When Al₂PAs in P3m1, no. 156 (under biaxial strain of +2.4% in the (0001) plane, other dimensions fixed) is calculated with r2SCAN, the lowest optical-branch frequency at the BZ center (negative for an imaginary mode) is 97.70 cm⁻¹.
When LaAuSi in P6₃/mmc, no. 194 is calculated with PBEsol, the lowest optical-branch frequency at the BZ center (negative for an imaginary mode) is -48.41 cm⁻¹.
When InGa₃AsSb₃ in R3m, no. 160 (-4.5% (0001) biaxial strain) is calculated with r2SCAN, the lowest optical-branch frequency at the BZ center (negative for an imaginary mode) is 30.00 cm⁻¹.
When PdCoO₂ delafossite (ε_[11̄00] = +0.75%, uniaxial) is calculated with PBEsol, the lowest optical-branch frequency at the BZ center (negative for an imaginary mode) is 161.1 cm⁻¹.